DFT results

Formula & Symmetry & Theory & Calculated energy band gap [eV] \\
\hline
Ga2B5As2Sb5 & R3m & HSE06 & 0.0 \\
calcium yttrium germanide (CaYGe₂) & No. 38 & HSE06 & 0.0 \\